rev-vdW-DF2 run on C2H5* → CH3CH* + H* on Ir(100) finished: C-H bond length in the transition state (breaking bond) = 1.52 Å, magnitude of the TS imaginary frequency with the slab atoms held fixed = 687 cm⁻¹, net charge on the adsorbate at the saddle point (Bader partitioning) = -0.08 e, zero-point energy contribution to the forward activation barrier = -0.12 eV
rev-vdW-DF2 run on CH2NC(CH3)NCH* → CHNC(CH3)NCH* + H* on Al/Ru-terminated RuAl(110) finished: C-H bond length in the transition state (breaking bond) = 1.50 Å, magnitude of the TS imaginary frequency with the slab atoms held fixed = 776 cm⁻¹, net charge on the adsorbate at the saddle point (Bader partitioning) = -1.34 e, zero-point energy contribution to the forward activation barrier = -0.15 eV